Q: What does DFT-PBEsol give for KHgTe (C2/m)?
A: The mean distance between the tellurium site and the 7 closest atoms is 3.269 Å.